Formula; Functional; Remark; Hole barrier from the first layer into the second [eV]
β-Ga2O3/β-AlIn0.25Ga0.75O3 heterojunction on a (010) β-Ga2O3 substrate; a dielectric-dependent hybrid+SOC; this method failed a lab check: barrier for holes; 0.0690
β-Al0.25In0.5Ga1.25O3/β-AlIn0.5Ga0.5O3 heterojunction on a (001) β-Al0.25In0.5Ga1.25O3 substrate; a dielectric-dependent hybrid+SOC; this method failed a lab check: barrier for holes; 0.257